When SrNi$_4$Sn$_2$ in I4/mcm (element: Sn) is calculated with PET-MAD, harmonic, on a structure that the potential relaxed and DFT didn't, the MLIP-predicted lowest ω$_{opt}$(Γ) (< 0 if imaginary) is 69 cm⁻¹, the MLIP highest zone-center phonon frequency without the non-analytical correction is 255 cm⁻¹, the lowest cell-doubling zone-boundary phonon frequency (MLIP, imaginary modes shown as negative) is -20 cm⁻¹, the largest imaginary phonon frequency from a machine-learning potential (given as negative, 0 if none) is -20 cm⁻¹ and the maximum phonon frequency (machine-learning potential) is 257 cm⁻¹.
We ran a learned potential, harmonic, on a structure that the potential relaxed and DFT didn't on LiZr$_2$RhIn$_2$ in P4/mmm and found that its MLIP-predicted lowest ω$_{opt}$(Γ) (< 0 if imaginary) is 63 cm⁻¹, its MLIP highest zone-center phonon frequency without the non-analytical correction is 351 cm⁻¹, its lowest cell-doubling zone-boundary phonon frequency (MLIP, imaginary modes shown as negative) is 26 cm⁻¹, its largest imaginary phonon frequency from a machine-learning potential (given as negative, 0 if none) is 0 cm⁻¹, its maximum phonon frequency (machine-learning potential) is 372 cm⁻¹ and its first moment of the normalised phonon DOS from a machine-learned potential is 157 cm⁻¹.